Calculated properties

We ran r²SCAN on PdZn3 (Pmmn) and found that its volume is 13.9 Å³/atom.